DFT results

- 2H-MoS2 [P63/mmc], C on Mo's site: DD-RSH-CAM classical activation energy for non-radiative electron capture by a centre of charge 0 2.25 eV